formula; space group; system; method; result
Al3As2Sb; I-4m2; -2% biaxial strain in the (001) plane; DFT-r2SCAN; "strain energy E_s 6.962 meV per atom; mean in-plane normal stress in the tension-positive convention -2.286 GPa"
Ga2PSb; P3m1; on the lattice of Ga2AsSb; PET-OMat-S (machine-learned potential); lowest zone-center optical phonon frequency (negative if imaginary) 54.69 cm-1